First-principles data

Compound, Space group, Case, Theory, Result
Ta-Zn compound TaZn₃, "Pm3̄m, cubic", compare: unasked, PBEsol, V0 (PBEsol) 14.46 Å³ per atom; PBEsol formation enthalpy ΔHf at 0 K -0.090 eV atom⁻¹
WMnFeB2, Imm2, -, r²SCAN, site magnetic moment (max.) 2.55 μ_B; saturation magnetization 0.00 T; absolute value of the spin polarization at EF 0.0 %; magnetic energy difference ΔE = E_other − EFM (lowest-energy other order) -89 meV per magnetic atom
CdLi₂SiO₄, "Pmn2₁, orthorhombic", -, PBE, magnetic moment per atom 0.00 Bohr magnetons per atom
TlVI3, P63/mmc, -, r²SCAN+rVV10, mean atomic volume 35.0 Å³ per atom